Q: What does rev-vdW-DF2 give for the band of the O-H stretch of OH bonded to Si (one mode per cell) at the reacting site before the step O-MoOCl3* + NH3 → O-MoOCl2(NH2)* + HCl (earlier: MoOCl4 binds at O-H and loses Cl as HCl) on OH-terminated α-cristobalite SiO2(101) with 4.9 single Si-OH groups per nm² (1.6 nm² supercell) (remark: such values missed their lab check in r2SCAN+rVV10)?
A: The harmonic normal-mode frequency is 3677 cm⁻¹.